Simulation summary

formula  system  theory  remark  result
clean (100)-oriented TiN surface  surface Ti atom (bonded to H and 5 N; 0.1 Å below the adsorbate-free surface's top heavy atom) beside reacted SiH3Cl (split into SiH3 (on N and Ti) and Cl (on Ti)), at a coverage of 0.86/nm²  r2SCAN ΔSCF on r2SCAN+rVV10 geometries  its lab check passed, but had no case like this; its calibration, in a metal, may not carry over; other products may be lower  core-level Ti 2p3/2 binding energy (from the Fermi level, calibrated to one measured line) 454.68 eV
clean C54-TiSi2(001)  surface Ti atom (bonded to 6 Si, and to O, Cl and Mo of the adsorbate; 0.1 Å above the adsorbate-free surface's top heavy atom) beside reacted MoOCl4 (split into Cl2Mo (on Si and Ti), O (on Si and Ti) and 2 × Cl (on Ti)), at a coverage of 0.64/nm²  PBEsol ΔSCF on r2SCAN+rVV10 geometries  its lab check passed, but had no case like this; the thin slab distorts; the surface is metastable, as it has a lower form; its calibration, in a metal, may not carry over; other products may be lower  core-level Ti 2p3/2 binding energy (from the Fermi level, calibrated to one measured line) 454.08 eV
hydroxylated anatase TiO2(001), with 4.7 terminal OH per nm²  Ti atom (in C8H25N4Ti; bonded to 4 N, and to O of the surface) of reacted Ti(NMe2)4 (turned into C8H25N4Ti (with H from the slab, on O)), coverage 0.78 per nm²  HSE06 ΔSCF on r2SCAN+rVV10 geometries  its lab check passed, but had no case like this; the real surface's full reconstruction is left out; its calibration, in a metal, may not carry over; other products may be lower; less sure for a transition metal in a compound  core-level Ti 2p3/2 binding energy (from the vacuum level of the adsorbate-free surface, calibrated to one measured line) 461.81 eV